Computed values

LuScCu2O2SeS (Imm2) was studied in optB88-vdW, where its hole mass (harmonic mean over directions) equals 0.634 m_e.
A neutral vacant Ga site (Va_Ga) (4-fold site) in SrRu₂IrGa₄ (No. 166) (32-atom simulation cell) was studied in r2SCAN, where its density of states within about 0.4 eV of the Fermi level equals 0.541 states/eV per atom.
Within HSE06+D3(BJ), NbPtS₃Te (No. 6) is found to have a calculated band gap of 0.00 eV.
Within LDA, a neutral vacant Ca site (Va_Ca) in CaScS₂ (No. 166) (28-atom simulation cell) is found to have a density of states within about 0.4 eV of the Fermi level of 0.394 states/eV per atom.
Within HSE06, HgCN2 (P21/c) is found to have a calculated widest gap near the Fermi level of 3.207 eV and a calculated gap between filled and empty levels of 3.207 eV.
Within AM05, Zn substituting for Al (Zn_Al) in Sr₃Pt₄Al₄ (No. 121) (1 out of 12) (remark: doubtful: it includes the strain energy of another functional's geometry) is found to have a substitution energy of 0.71 eV.
Within MACE-MPA-0 (machine-learned potential), the Fe₂AlSi(110) surface (No. 123) (slab thickness = 11.8 Å) is found to have a surface energy of 1.78 J/m2.
Within HSE06, Fr₄TlBr₅ (No. 79) (remark: doubtful) is found to have an electron effective mass of 1.01 m_e.
Within r2SCAN, Zn substituting for Ni (Zn_Ni) in CuNiP (No. 216) (1 out of 8) is found to have a substitution energy of 0.57 eV.
Within SOGGA, Zn substituting for Bi (Zn_Bi) in mullite-type Bi₂Al₄O₉ (1 out of 4) (remark: doubtful: it includes the strain energy of another functional's geometry) is found to have a substitution energy of 2.16 eV.
Within r2SCAN+D3(BJ), a 2D sheet of WSSe (No. 58) (N = 2 layers) is found to have a hole mass (harmonic mean over directions) of 1.059 m_e.
Within r2SCAN+rVV10, NiTaO₄ (No. 109) is found to have a largest spin moment on one atom of 0.985 μB.
Within PBEsol, Au₅Sn₂Sb₂ (No. 12) is found to have a lowest optical phonon at the zone centre (negative if imaginary) of 22.16 cm⁻¹.
Within BLYP, Nb substituting for Ta (Nb_Ta) (site 1 of 2) in triclinic BiTaO₄ (1 out of 4) (remark: doubtful: it includes the strain energy of another functional's geometry) is found to have a substitution energy of 0.88 eV.
Within PBEsol, CsRbTe (No. 129) is found to have a volume of 53.1 Å³/atom.
the BaPd₂Au₄(101) surface (No. 139) (slab thickness = 12.9 Å) was studied in BEEF-vdW, where its work function equals 5.00 eV.
the K₂CN₂(100) surface (No. 12) (slab thickness = 8.1 Å) was studied in r2SCAN+D3(BJ), where its ionization potential equals 3.31 eV.
Within HSE06, the AgZnGaSe₃(010) surface (No. 8) (slab thickness = 8.0 Å) is found to have an electron affinity of 3.75 eV.
Hf substituting for Ta (Hf_Ta) in Zr₃Ta₂C₅ (No. 12) (1 out of 6) was studied in r2SCAN+D3(BJ)-ATM+SOC (remark: doubtful: it includes the strain energy of another functional's geometry), where its substitution energy equals -0.75 eV.
Within SCAN+rVV10, the Pd₂AuBi(110) surface (No. 225) (slab thickness = 4.6 Å) is found to have a work function of 4.67 eV.
Zn substituting for Al (Zn_Al) (8-fold site) in RuRh₂Al₃ (No. 123) (1 out of 12) was studied in r2SCAN, where its lattice constant a equals 2.976 Å, its lattice constant c equals 8.945 Å, its mean distance from the doped site to its 8 nearest neighbours equals 2.589 Å and its change in volume per atom equals 0.005 %.
The (100) surface of SrFeB (P4/nmm) (7.4 Å film) was studied in PBEsol, where its mean distance to the nearest neighbour equals 2.240 Å, its distance between the film's outermost nuclei equals 5.744 Å and its shortest distance between two atoms equals 1.907 Å.
Within PBEsol, the CdZn₂O₃(100) surface (No. 119) (slab thickness = 6.6 Å) is found to have a surface energy of 0.92 J/m2.
ZrSe₂ (No. 227) was studied in r2SCAN, where its longitudinal speed of sound in a polycrystal equals 3.755 km/s, its transverse speed of sound in a polycrystal equals 2.219 km/s and its elastic Debye temperature equals 245.0 K.
Pd₄AuCu (No. 123) was studied in WC, where its density of states within about 0.2 eV of the Fermi level equals 1.321 states/eV per atom.
Within PBEsol, the Ti₆NO₂(112̄0) surface (No. 162) (slab thickness = 7.7 Å) is found to have a surface energy of 2.83 J/m2.
IrCo₁₄Ni (No. 123) was studied in PBEsol, where its density of states within about 0.4 eV of the Fermi level equals 1.221 states/eV per atom, its spin polarisation near the Fermi level equals -48.27 % and its largest spin moment on one atom equals 1.768 μB.
Within r2SCAN, Ga substituting for Pd (Ga_Pd) in L12 Pd₃Sn (1 out of 24) is found to have a substitution energy of 0.25 eV.
Within GAM, the CaMg₆Zn₆(101̄1) surface (No. 191) (slab thickness = 4.2 Å) (remark: doubtful: it includes the strain energy of another functional's geometry) is found to have a surface energy of 1.07 J/m2.
Cd substituting for Ag (next to 2 Ag, 4 Cu, 2 In and 3 Sn) in Ag3Cu2InSn2 (Pm) (1 in 12) was studied in PET-OMat-S (machine-learned potential), where its substitution energy equals 0.12 eV.
Within rVV10, Al substituting for Sn (Al_Sn) (4-fold site) in SnS (No. 38) (x_Al = 16.7%) (remark: doubtful: the cells may differ in a second way, such as a distortion that only some of them made, so their differences needn't come from the stated change) is found to have a density of states within about 0.4 eV of the Fermi level of 0.222 states/eV per atom.
Within r2SCAN, the TiNiAl₆(010) surface (No. 12) (slab thickness = 3.9 Å) is found to have a magnetic moment of 0.21 μB/atom.